Simulation summary

Formula  Method  Remark  Apparent activation energy relative to the gas-phase reactant [eV]
the reaction SiCl3N(C(CH3)(NCH(CH3)2))(CH(CH3)2)* → SiCl2N(C(CH3)(NCH(CH3)2))(CH(CH3)2)* + Cl* on Co/Si-terminated CoSi(100)  r2SCAN+rVV10//rev-vdW-DF2  the same calculation in rev-vdW-DF2 missed its lab check; the slab's lower magnetic state isn't used  -0.53